First-principles data

ZB GaAs, substitutional Co impurity at the Ga site, charge -1, spin 3/2, about Td symmetry, nucleus: As with 1 Co at 2.42 Å and 3 Ga at 2.43 Å, 2.42 Å from the atom with the most spin, mean of 4 alike by PBEsol on HSE06 geometries -> ⁷⁵As NQCC -56.6 MHz, net unpaired spin inside the atomic Voronoi polyhedron 0.087 electrons